DFT results

At the PET-OMat-S (machine-learned potential) level, CaAuAl4Ge2 (space group R-3m) shows a min. optical phonon freq. at Γ (imag. as negative) of 48.44 cm⁻¹.